Calculated properties

Formula, Case, Method, Remark, Mean harmonic wavenumber weighted by IR intensity [cm⁻¹]
α-cristobalite SiO2(101) surface with 4.9 single silanol groups per nm², "band of the umbrella of CH3 bonded to Al (4 modes per cell) at the reacting site after the step O-SiMe3* + Al2Me6 → O-Al2Me5* + SiMe4 (earlier: SiMe3(NMe2) binds at O-H and loses NMe2 as HNMe2), 1.6 nm² surface cell", rev-vdW-DF2, such values missed their lab check in r2SCAN+rVV10; the product may have lower forms, 1173